First-principles data

| compound | symmetry | system | theory | workfunction [eV] |
|---|---|---|---|---|
| (100)-oriented FeB-type zirconium monogermanide surface | - | terminated by Zr over Ge | DFT-r2SCAN | 2.68 |
| LaPd2In | P63/mmc | (10-10) surface, ending in 2 In over LaPd2 | DFT-r2SCAN | 3.99 |
| (100)-oriented MgSc₂Si₂ surface | No. 127 | terminated by Mg over Si | DFT-r2SCAN | 3.95 |
| (0001)-oriented La₅Ge₃ surface | No. 193 | terminated by 2 La over La₃Ge₃ | DFT-r2SCAN | 2.13 |
| Fe3Al3Si2 | P-1 | (010) surface, ending in Fe2Si over Si | DFT-r2SCAN | 4.76 |
| Nb6RuPd | Pm-3 | (100) surface, ending in Nb2Pd over Nb | DFT-r2SCAN | 4.18 |
| (001)-oriented α-pentatantalum trisilicide surface | - | terminated by 2 Ta over TaSi₂ | DFT-r2SCAN | 4.24 |
| (0001)-oriented ZnTi₂C surface | No. 194 | terminated by Ti over C | DFT-r2SCAN | 4.76 |